Computed values

When O_Si in NiSi2(111) (Si termination, depth 3.0 Å) (oxygen relaxes away from the ideal site) is calculated with RPBE on rescaled rev-vdW-DF2 geometries (remark: the same calculation in rev-vdW-DF2 missed its lab check on pure metals), the substitutional formation energy E_f (μ_O from gaseous H2O minus H2, μ_Si from bulk solid Si) is 1.94 eV and the energy of the impurity at this site relative to the same kind of site 4.6 Å deep (negative means more stable here) is 0.00 eV.
When SiH3(NMe2) adsorbed on Ru(0001), with a quarter layer of O in hcp hollows (2×2) (adsorbed without dissociation, 0.99/nm²) is calculated with vdW-DF2 (remark: not checked against measurements; at best metastable, as a reacted form is lower in r2SCAN+rVV10), the E_ad (negative values indicate attraction to the surface) is -0.78 eV.
We ran scalar-relativistic Hartree-Fock on the ruthenium–rhodium neutral-atom pair in isolation (lowest electronic state found, relative to the separated-atom limit) (remark: not checked against measurements) and found that its E_int at R = 1.3 Å is 44.03 eV, its E_int at R = 1.4 Å is 27.80 eV, its E_int at R = 1.5 Å is 18.36 eV, its E_int at R = 1.6 Å is 12.71 eV, its E_int at R = 1.8 Å is 6.094 eV and its E_int at R = 2 Å is 2.823 eV.
We ran LAK on r2SCAN geometries on an O atom (bonded to 3 Ga; 2.79 Å from the defect) at interstitial H (charge -1; as H on metal; nearest metals Ga at 1.6 Å, Ga at 2.6 Å, Ga at 3.1 Å, Ga at 3.2 Å and Ga at 3.3 Å) in amorphous In-Ga mixed oxide with a molar In-to-Ga ratio of 1:5 (remark: such values missed their lab check; a learned potential made the glass; usually not the lowest form at this charge) and found that its nuclear quadrupole coupling constant C_Q of ¹⁷O is 4.97 MHz.
When gaseous CO is calculated with ωB97X-D3(BJ), the electric dipole moment is 0.09 D.
We ran DFT (r2SCAN) on C on N's site in BN [F-43m] (charge +1) (remark: such values missed their lab check, which had only other elements) and found that its initial-state B 1s BE shift vs. pristine bulk (one atom, 1.5 Å from defect center) is -0.34 eV, its initial-state B 1s BE shift vs. the perfect crystal (avg. of 2 atoms, 1.6 Å from defect center) is -0.27 eV, its initial-state B 1s BE shift vs. pristine bulk (one atom, 1.8 Å from defect center) is 0.96 eV and its initial-state B 1s BE shift vs. the perfect crystal (avg. of 2 atoms, 4.1 Å from defect center) is 0.78 eV.
When LaPd2As2 [I4/mmm] (r2SCAN structure) is calculated with hybrid DFT (HSE06), the average carrier speed at the Fermi level is 7.96 ×10⁵ m/s.
When the aqueous oxidation of the Si-Si bond of SiH(SiH3)2-SiH3 (a cluster model of silicon) by H2O2 with H3O⁺ (3 additional explicit water molecules, 1 M preassociated etchant, single-step oxidation) is calculated with ωB97M-V/C-PCM//B3LYP-D4 (remark: this method missed its lab check), the Gibbs energy of activation at 25 °C taken as the largest increase from the reactants or any preceding minimum is 141.2 kJ/mol and the log₁₀(k_TST/s⁻¹) per bond (25 °C, [preassociated etchant] = 1 M) is -12.0.
We ran DFT (r2SCAN) on the jump of one host Ni atom into a neighboring Ni vacancy in Al3Ni2 [No. 164] (hop length 4.15 Å, hop vector (0.33, 0.67, 0.71) in units of the lattice vectors a, b, c) (remark: not checked against measurements; the jump passes through an intermediate minimum) and found that its forward hop barrier is 2.61 eV.
When Ga/Ta co-substituted ZrO2 (monoclinic, P21/c) with cation fractions of 12.5% and 12.5%, respectively (fully relaxed Zr24Ga4Ta4O64 supercell, one special quasi-random structure) is calculated with r2SCAN+rVV10, the theoretical density is 6.395 g/cm³ and the effective polar phonon frequency ω_eff is 337 cm-1.
When an unsupported (001) nanosheet comprising 6 cationic layers of m-HfO2 (P21/c) (2×1 cell, bare, doped with 1 Al for Hf and 1 interstitial H per 53 Å² cell, dopants in the second cation layer) is calculated with r2SCAN+rVV10 (remark: not checked against measurements; the k-mesh can miss a band edge), the ionization energy (IE) on the side nearer the dopant atoms is 7.15 eV, the ionization energy at the surface far from the dopants is 7.40 eV, the χ (dopant-side surface) is 2.96 eV, the depth of the conduction band minimum below the vacuum level of the far face is 3.22 eV and the computed E_gap (counting any surface states) is 4.19 eV.
When SiH3SiH adsorption on Si-terminated MnP-type RhSi(011), axes ordered b < a < c is calculated with optB88-vdW//rev-vdW-DF2 (remark: the same calculation in rev-vdW-DF2 missed its lab check; some starts fell apart, so it may be short-lived), the E_form using SiH4 gas and H2 gas as references is -1.15 eV.
When a complex of P incorporated on the Si sublattice and N incorporated on the O sublattice in α-quartz O2Si (charge +1, spin 1/2, about C1 symmetry, nucleus: O with 1 P at 1.53 Å and 1 Si at 1.68 Å, 2.67 Å from the atom with the most spin) is calculated with r2SCAN on HSE06 geometries (remark: in a test radical the isotropic part was over 25% off the all-electron value), the ¹⁷O isotropic hyperfine coupling constant is 1.64 MHz and the ¹⁷O axial hyperfine parameter b with A∥ = a + 2b is -1.30 MHz.
We ran r2SCAN-D4//ωB97X-D3(BJ) on dissociative electron attachment to gas-phase IrI4 yielding I⁻ and IrI3 (remark: not checked against measurements; a ground state's spin is unsure) and found that its minimum energy thermochemically required for the reaction at 0 K is -0.80 eV.
We ran r2SCAN + a Boltzmann size-effect model on LiPt [P-6m2] (averaged over orientations, single crystal with fully diffuse surfaces) (remark: not checked against measurements; its bulk resistivity comes from a calculation that missed its lab check) and found that its ρ(295 K) of a square wire, w = h = 5 nm is 40.9 uOhm cm, its ρ(295 K) of a square wire, w = h = 10 nm is 23.5 uOhm cm, its ρ(295 K) of a square wire, w = h = 20 nm is 14.7 uOhm cm and its ρ(295 K) of a square wire, w = h = 50 nm is 9.40 uOhm cm.
When the CHCHCHCHCC* + O* → CCHCHCHCC* + OH* step on the (111) surface of Mo is calculated with optB88-vdW//rev-vdW-DF2 (remark: the same calculation in rev-vdW-DF2 missed its lab check), the activation energy relative to the separately adsorbed reactants is 0.75 eV.
We ran rev-vdW-DF2 on a Ta monomer on the bare TiN(111) surface with Ti termination (remark: the same calculation in r2SCAN+rVV10 missed its lab check on metal adatoms) and found that its ΔE_ads from the free atom (negative = exothermic) is -6.199 eV.
When a Cl atom (bonded to Si of the surface) of reacted HCl (split into Cl (on Si) and H (on Si)) on bare NiSi (010) substrate (Pnma axes, b < a, c) (coverage 0.89 × 10¹⁴ cm⁻²) is calculated with r2SCAN ΔSCF on r2SCAN+rVV10 geometries (remark: its lab check passed, but had no case like this; the thin slab distorts; the surface is metastable, as it has a lower form; other products may be lower), the Cl 2p3/2 binding energy (referenced to the Fermi level, calibrated to one measured line) is 198.63 eV.
When the Cu vacancy on Al/Cu-terminated C2/m CuAl(20-1) (ideal cut, cell with β = 125°) is calculated with RPBE (remark: the same calculation in r2SCAN missed its lab check on pure metals' adatoms; a lower path may exist; a lower form of the defect may exist; another, rearranged cut of this plane is lower; this ideal face wouldn't be stable in equilibrium), the migration barrier parallel to [0-10] is 1.04 eV, the Arrhenius activation energy for diffusion (formation + migration) in direction [0-10], stoichiometric material at 300 °C is 1.29 eV, the migration barrier across [0-10] is 1.17 eV and the activation energy for diffusion perpendicular to [0-10] (formation + migration), stoichiometric crystal at 300 °C is 1.42 eV.
We ran ωB97M-V//PBE0-D3(BJ) on the gas-phase reaction Al(CH3)ClF → AlF + CH3Cl (remark: not checked against measurements) and found that its enthalpy of reaction at 298 K is 276.0 kJ/mol.
We ran ωB97X-D3(BJ) on gaseous C2H2⁺ (doublet, cation of: acetylene) and found that its net Hirshfeld charge on each CH fragment is 0.50 e and its Hirshfeld spin per CH unit is 0.50.
When Si–O bond cleavage in SiF3-OSi(OH)3 (SiO2 cluster model) by OH⁻ and N(CH3)4⁺ in aqueous solution (microsolvated by 3 additional H2O, c(preassociated etchant) = 1 mol/L, associative path) is calculated with LC-ωPBE-D3(BJ)/SMD//B3LYP-D4 (remark: this method missed its lab check; the change with temperature is unreliable), the log₁₀(k_TST/s⁻¹) per bond (80 °C, [preassociated etchant] = 1 M) is 3.0.
When a Zn atom (neighbours O at 1.94, 1.97, 1.97 and 2.04 Å; nearest metal Zn at 2.97 Å; 2.79 Å from the defect) at interstitial H (charge 0; as H on metal; nearest metals Zn at 1.8 Å, Zn at 1.9 Å, Zn at 2.2 Å, Zn at 2.6 Å and Zn at 2.8 Å) in amorphous Ga-Zn oxide (Ga:Zn = 1:1) is calculated with LAK on r2SCAN geometries (remark: a learned potential made the glass; the structure isn't a minimum in HSE06; the isotropic part lacks core polarization; this form is never the stable one in HSE06), the zinc-67 isotropic hyperfine constant is -7.0 MHz, the smallest-magnitude ⁶⁷Zn A-tensor principal component is -6.2 MHz, the intermediate-magnitude principal value of the ⁶⁷Zn hyperfine tensor is -7.0 MHz and the largest-magnitude ⁶⁷Zn A-tensor principal component is -7.8 MHz.
We ran ωB97M-V//ωB97X-D3(BJ) on the gas-phase dissociative electron attachment e⁻ + CF3CHFCF3 → i-C3F7 + H⁻ (parent molecule: 1,1,1,2,3,3,3-heptafluoropropane) (remark: not checked against measurements) and found that its minimum energy thermochemically required for the reaction at 0 K is 3.56 eV.
We ran r2SCAN+rVV10 on the band of the Si-H stretch of SiH bonded to three Si (one mode per cell) at the reacting site after the step Si2H5* → SiH* + SiH4(g) (at two bonded surface atoms (Si-Si2H5 and Si-H)) on otherwise H-saturated Si(110) surface (cell covering 1.3 square nanometres) (remark: not checked against measurements; this method's intensities are noisy on Si and Ge, and weak ones by twofold or more; the product may have lower forms) and found that its IR intensity per cell with the field normal to the surface is 6.0 km/mol.
We ran harmonic transition-state theory on r2SCAN+rVV10//rev-vdW-DF2 on the reaction Al(Cp)* → Al* + (Cp)* on Al-terminated θ-CuAl2(001) precovered with 10.9 Al per nm² (1.46 nm² cell) (remark: the same calculation in rev-vdW-DF2 missed its lab check on clean surfaces' barriers; the surface itself rearranges) and found that its log10 of the forward rate coefficient in s⁻¹ at 200 °C is 4.2, its log10 of the forward rate coefficient in s⁻¹ at 300 °C is 5.6 and its log10 of the forward rate coefficient in s⁻¹ at 400 °C is 6.5.
We ran PBE0-D3(BJ)/SMD//B3LYP-D4 with no outer waters and a literature proton hydration energy on the aqueous half-reaction [TiO(H2O)5]²⁺ + e⁻ ⇌ [Ti(OH)2(H2O)4]⁺ (remark: the same calculation in ωB97M-V/SMD missed its lab check; the method's mean absolute error on like measurements is 0.38 V) and found that its standard reduction potential E° versus the standard hydrogen electrode is 0.00 V.
We ran HSE06 on r2SCAN geometries on Si (Fd-3m) with Sb on 1.56% of the Si sites (7.7×10²⁰ cm⁻³) (periodic array of neutral dopants, at the undoped r2SCAN lattice, no spin-orbit coupling) (remark: this method missed its lab check) and found that its computed bandgap shift upon doping, measured between the host-like band edges is -0.037 eV.
We ran rev-vdW-DF2 on CHNH2 on Hf/N-terminated HfN(100) and found that its closest C(ads)–Hf(surf) contact is 2.24 Å, its closest N(ads)–Hf(surf) contact is 2.36 Å, its intra-adsorbate C–H bond length is 1.11 Å, its intra-adsorbate C–N bond length is 1.46 Å and its maximum N–H bond distance in the adsorbate is 1.03 Å.
We ran r2SCAN+rVV10 on an unsupported (010) nanosheet comprising 12 cationic layers of m-ZrO2 (P21/c) (zero adsorbate coverage) (remark: the same calculation in HSE06 missed its lab check; the k-mesh can miss a band edge) and found that its IE from the bulk valence band edge (two-face mean) is 8.06 eV.
When antisite Rh on the Si sublattice in Rh2Si [No. 62] is calculated with r2SCAN + dilute-defect thermodynamics (remark: not checked against measurements), the effective defect formation energy E_f,eff from the local Arrhenius slope of concentration at 300 °C, stoichiometric compound is 1.42 eV, the apparent defect formation energy at 300 °C, 0.2 at.% excess Rh is 0.00 eV and the apparent defect formation energy at 300 °C, 0.2 at.% excess Si is 4.15 eV.
We ran PBE0-D3(BJ)//ωB97X-D3(BJ) on dissociative electron attachment to gas-phase BiI2 yielding I⁻ and BiI (remark: not checked against measurements) and found that its minimum energy thermochemically required for the reaction at 0 K is -1.17 eV.